Simulation summary

According to r2SCAN, a Si atom occupying a Ge lattice site in BaGaGe (space group P63/mmc) (6.25% Si doping) has an a-axis lattice constant of 4.334 Å, a length of lattice vector c of 20.53 Å, an avg. dopant–NN distance (3 neighbors) of 2.483 Å and a volumetric strain based on volume per atom of -0.204 %.
At the r2SCAN level, Zr4TaNb3N8 (space group Amm2) shows an a-axis lattice constant of 5.527 Å, a unit-cell edge length b of 6.146 Å and a length of lattice vector c of 10.66 Å.